Computed values

Calculations on the (111) surface of half-Heusler YPdSb in F-43m (ending in half a plane of Y over Sb, from the bulk band edges) with HSE06 hybrid DFT yield an electron affinity of 1.62 eV.

With r2SCAN meta-GGA, we obtain for a (103)-oriented surface of stannite-type copper manganese tin selenide (top layer half a layer of Cu, then Se and Sn, from the bulk band edges) an electron affinity of 5.00 eV.